Calculated properties

| formula | symmetry | system | method | directional harmonic mean hole mass ⟨1/m_h*⟩⁻¹ [m_e] |
|---|---|---|---|---|
| W2Mo2S7Se | No. 156 | (0001) biaxial strain, ε = +1% | LDA | 0.796 |
| NaCa2LaTi4O12 | No. 111 | - | rev-vdW-DF2 | 1.847 |